Formula, Space group, System, Method, Remark, Result
TiW7, Im-3m, at 300 K, r2SCAN, -, median free path (heat carriers) 160 nm; median speed (heat carriers) 2.7 km/s; median lifetime (heat carriers) 56 ps
AuNa5O4, C2/m, temp. 300 K, r2SCAN, -, frequency below which heat is carried (50%) 61 cm-1; frequency below which heat is carried (90%) 191 cm-1
Ba4TiRu3O12, R-3m, -, r2SCAN, -, formation energy -2.40 eV/atom
CuCsO, Cmcm, valence-band holes, r2SCAN+SOC, "The undoped crystal's own electrons and holes change the coefficient by 10 μV/K or more up to 10¹⁸ per cm³ at 900 K, and the second set's often at heavier doping and lower temperature too. Those values hang on the gap, and on giving electrons and holes the same relaxation time. r2SCAN usually makes a gap too narrow. HSE06 gives these bands a gap of 2.20 eV", Seebeck coefficient at 900 K (doping 1e+18 per cm³) 704 μV/K; Seebeck coefficient at 900 K (doping 1e+19 per cm³) 538 μV/K; Seebeck coefficient at 900 K (doping 1e+20 per cm³) 340 μV/K; Seebeck coefficient at 900 K (doping 1e+21 per cm³) 142 μV/K